Simulation summary

Within r2SCAN on r2SCAN+rVV10 geometries, the reaction Si-O + CH3OH → Si-OCH3 + H-O of one molecule with one Si-O bond in methyl-terminated OSG (SiCOH) with Me/Si ≈ 0.67 (Si27C18O45H54 cell) (attack at the Si of one SiO4 unit, 1.62 Å bond taken as typical, leaving O shared by 2 Si with a bridging angle of 145°) (remark: not checked against measurements; the glass is a bond-switching model) is found to have a ΔE(free molecule + empty glass → pre-reaction complex) of -0.24 eV.
The reaction Si-H + HF → Si-F + H2 of one molecule with one Si-H bond in hydrogenated amorphous silicon carbonitride (SiCN:H) with 39% H (modelled as Si36N22C28H54) (at one 1.5 Å bond picked for a low transition state, with the attacked Si bonded to 1 H, 2 N and 1 C, and the leaving H to 1 Si) was studied in r2SCAN on r2SCAN+rVV10 geometries (remark: not checked against measurements; the glass is a bond-switching model), where its ΔE(free molecule + empty glass → pre-reaction complex) equals -0.26 eV.